Computed values

polar orthorhombic (Pca21) ZrO2 with Al on 12.5% of the cation sites and compensating vacancies on 3.12% of the O sites, with the dopants filling adjacent cation planes in turn, normal to the polar phase's a axis, stress-free, Zr28Al4O62 cell, single domain, axis 1 the long one and 3 along the polarization as counted from fluorite by r2SCAN+rVV10 (remark: not checked against measurements; the polar phase is strongly distorted) → d33 piezoelectric coefficient -3.5 pm/V, d31 piezoelectric coefficient 5.5 pm/V, d32 piezoelectric coefficient -9.4 pm/V, d15 piezoelectric coefficient 0.1 pm/V, d24 piezoelectric coefficient 16.9 pm/V, effective thin-film piezoelectric constant d33,f, clamped in plane, along c -4.79 pm/V
polar orthorhombic (Pca21) ZrO2 with Y on 12.5% of the cation sites and compensating vacancies on 3.12% of the O sites, with the dopants filling adjacent cation planes in turn, normal to the polar phase's c axis, stress-free, Zr28Y4O62 cell, single domain, axis 1 the long one and 3 along the polarization as counted from fluorite by PBEsol (remark: not checked against measurements; the polar phase is strongly distorted; functionals disagree widely) → d33 piezoelectric coefficient 2.4 pm/V, effective thin-film piezoelectric constant d33,f, clamped in plane, along c 2.16 pm/V